* Cd6SSeTe4 (P3m1): DFT-HSE06 calculated bandgap energy 1.08 eV
* Ta3WS6 (R3), +1.6% uniaxial strain along [11-20]: DFT-r2SCAN calculated bandgap energy 0.00 eV
* CdPb4S5 (I4/mmm), -2% uniaxial strain along [100]: GW (G0W0@HSE06) calculated bandgap energy 1.20 eV
* MnPt3Ni4 (P4/mmm), -0.5% biaxial strain in the (001) plane: DFT-PBEsol (remark: not the ground state) calculated bandgap energy 0.00 eV
* RhCo2Ni (Pmm2), +1.5% biaxial strain in the (001) plane: DFT (LDA) calculated bandgap energy 0.00 eV
* YTaGa (P4/nmm): DFT-r2SCAN calculated bandgap energy 0.00 eV
* La2Cu2Zn (Immm): DFT-PBEsol calculated bandgap energy 0.00 eV
* C7H10O5 (P2_1), at 6 GPa: DD-r²SCANH calculated bandgap energy 8.36 eV
* RbNiO6I (P312): TASK calculated bandgap energy 1.71 eV
* ZrTaPt8 (Cmmm), on the lattice of ZrTaAu8: DFT-HSE06 calculated bandgap energy 0.00 eV
* Zr2IrCo (R-3m), on the lattice of Ti2IrCo: HSE12s calculated bandgap energy 0.00 eV
* C14H16Cl2N2O6 (P-1), at 1 GPa: GW (G0W0@r²SCAN) calculated bandgap energy 4.00 eV
* rorisite (CaFCl) (P4/nmm), +2.4% biaxial strain in the (001) plane, other dimensions held: DFT-HSE06 calculated bandgap energy 7.35 eV
* TaMnAu6 (C2/m): HSEsol calculated bandgap energy 0.00 eV
* Ta3NbO6 (P-1), +2.4% uniaxial strain along [100], other dimensions held: DFT-HSE06 calculated bandgap energy 0.91 eV
* AuPd2Sn2 (Pmma): TM calculated bandgap energy 0.00 eV
* Ti5In4Al (P4/mmm): DFT-HSE06 calculated bandgap energy 0.00 eV
* Pd4Ni (R-3m), spins ferromagnetic: DFT (LDA) calculated bandgap energy 0.00 eV
* beta-Fe2PO5 (I4_1/amd): WC (remark: not the ground state) calculated bandgap energy 0.00 eV
* HfZrGe2O8 (P-42m): DFT-HSE06 calculated bandgap energy 2.86 eV
* Hf2NbB4 (Immm): MS0 calculated bandgap energy 0.00 eV
* rhombohedral BiAlO3 (R3c), +2% biaxial strain in the (10-10) plane, other dimensions held: GW (G0W0@HSE06) (remark: doubtful: the step to a band edge, which was taken from another method's bands, may not hold here) calculated bandgap energy 4.34 eV
* Zr2Ti4GeAs2 (Amm2), at 3 GPa: WC calculated bandgap energy 0.00 eV
* Hf2PtNiGe2 (R3m): DFT-r2SCAN calculated bandgap energy 0.86 eV